Simulation summary

HSE06 run on CdHg2Mn2O5 (R3m), on the lattice of CdHg2Zn2O5 finished: computed band-gap energy = 0.00 eV
MACE-MPA-0 (machine-learned potential) run on AsNO (P3₂) finished: ΔE_f = -0.19 eV per atom
PBEsol run on WRhPt (Imm2) finished: computed band-gap energy = 0.00 eV
r2SCAN run on Cd5SSe4 (I4/mmm) finished: volume per atom = 22.5 Å^3/atom
r2SCAN run on Fr₆Se₂IBr (P6̄m2), (0001)-plane biaxial strain: -1% (remark: without LO-TO splitting) finished: highest phonon wavenumber at q = 0 (without LO–TO splitting) = 142 cm⁻¹
LDA+SOC run on Rh2CuPb (Fm-3m) finished: mean density of states in a window of roughly ±0.2 eV centred on E_F = 0.379 states/eV per atom, average band velocity magnitude at E_F = 5.173 10⁵ m/s
HSE06+D3(BJ) run on PtSnS₂Te₂ (P2/m), -3.6% axial strain in the [100] direction finished: mean density of states in a window of roughly ±0.2 eV centred on E_F = 0.086 states/eV per atom
M06-SX run on Cd3SnSe2Te2 (Fmm2) finished: computed band-gap energy = 0.00 eV
HSE06 run on rock-salt HfN (Fm-3m), +1.8% shear strain between [110] and [001] finished: lowest zone-centre optic mode frequency (negative when imaginary) = 504.7 cm⁻¹
PBEsol run on TiSn (P63/mmc) finished: mean density of states in a window of roughly ±0.2 eV centred on E_F = 0.729 states/eV per atom, average band velocity magnitude at E_F = 2.750 10⁵ m/s
PBEsol run on Ni₄Mg₂AsP₃ (Amm2), shear strain of +1.8% between the [100] and [001] directions (remark: without LO-TO splitting) finished: highest phonon wavenumber at q = 0 (without LO–TO splitting) = 493 cm⁻¹
PBEsol run on Ba₂SH₂ (I4/mmm) finished: volume per atom = 21.9 Å^3/atom
r²SCAN+D3(BJ)-ATM run on Bi₃Cs₃Te₂SSe₃ (Cm) finished: mean clamped-ion dielectric constant = 8.438, static refractive index n(0) averaged over directions = 2.905
BEEF-vdW run on CaGe₃S₄ (Pm) finished: CBM effective mass = 0.82 m0
PET-OMAD-S (machine-learned potential) run on CuAu-ordered Ga2AsSb (P-4m2) finished: elastic modulus C44 = 43.41 GPa, Poisson's ratio (Voigt–Reuss–Hill average) = 0.247, theoretical Vickers hardness (H_v, empirical model) = 4.941 GPa, longitudinal wave speed c_L in a polycrystal = 4.221 km/s, v_t (polycrystal) = 2.447 km/s, Debye temperature derived from elastic moduli = 274.6 K
PBEsol run on SrCuGe2Si (I4mm) finished: volume per atom = 18.7 Å^3/atom
LDA run on Li₄HF₃ (Pm3̄m) finished: computed E_g (direct) = 6.702 eV
r²SCAN+D3(BJ) run on ZnCd₂MgSe₄ (R3m) finished: hole effective mass m_h* harmonically averaged over directions = 0.360 m0
PET-OMAD-S+D3(BJ) (machine-learned potential) run on Ca₂MgSbBi (Cmc2₁) (remark: without LO-TO splitting) finished: highest phonon wavenumber at q = 0 (without LO–TO splitting) = 277 cm⁻¹
M06-2X run on AlBP2 (Pmc21) finished: computed E_g (direct) = 3.560 eV
PET-OMat-S+D3(BJ) (machine-learned potential) run on Al₂IBr (C2/m) finished: bulk modulus = 14 GPa
PET-MAD-S 1.6 (machine-learned potential) run on ZnNiNa₂O₄ (P2/m), -1.2% axial strain in the [100] direction finished: strain-induced change in total energy = 0.903 meV per atom, applied uniaxial stress (σ > 0 for tension) = -2.414 GPa
PBEsol run on BiCdLi (F4̄3m) finished: volume per atom = 26.2 Å^3/atom
r²SCAN+rVV10+SOC run on NbTiPb₂O₆ (P4/mmm), (001)-plane biaxial strain: -1% finished: volume per atom = 12.5 Å^3/atom